{"formula": "Cu at the Σ9 (221)[1-10] symmetric tilt grain boundary in fcc Al", "case": "one solute atom per 0.96 nm²", "xc": "r2SCAN", "remark": "not checked against measurements", "free surface segregation energy E_seg (bulk Al substitutional reference, as-cleaved solute site, exothermic negative) [eV]": 0.22}
{"formula": "Sn at the coincidence interface of Al(111) with Al2-terminated α-Al2O3(0001)", "case": "area per solute 0.83 nm², supercell with 3:1 surface cells, rotation angle 30°, in-plane strains in Al₂O₃ of 2.8% and 2.8%", "xc": "r2SCAN", "remark": "not checked against measurements; an idealized interface, with no sites tried inside the Al2O3; the interface's composition is only metastable; the fracture surfaces are metastable; the host has moments that may be an artifact; the conductor would break within itself first", "solute free-surface segregation energy, Al fracture surface vs bulk Al substitutional site (negative if favourable) [eV]": -1.06}
{"formula": "Mg segregant at the Ti-terminated Al(111)/TiN(111) coincidence interface", "case": "area per solute 0.90 nm², supercell with 13:12 surface cells, rotation angle 16.1°, in-plane strains in TiN of -1.7% and -1.7%", "xc": "r2SCAN", "remark": "not checked against measurements; an idealized interface, with no sites tried inside the TiN; the fracture surfaces are metastable; the conductor would break within itself first", "ΔE_seg^s, bulk Al substitutional site → TiN fracture surface (negative if segregation is favored) [eV]": -0.45}